Calculated properties

Task: estimate the MACE-MPA-0 (machine-learned potential) result for ordered Ta₀.₇₅Nb₀.₂₅C (No. 166).
Answer: ΔEf -0.62 eV/atom